* ZrSnS4, sheet: HSEsol computed direct band gap 1.633 eV
* rhombohedral CuAgBr2 [R3m, no. 160], uniaxially strained by -3% along [0001]: PBE computed direct band gap 0.472 eV
* WMoSe2Te2 [P-6m2], -2% uniaxial strain along [11-20]: TASK computed direct band gap 0.874 eV
* hexagonal In2SeS [P-6m2, no. 187], -2% isotropic strain within the (0001) plane: rev-vdW-DF2 computed direct band gap 0.722 eV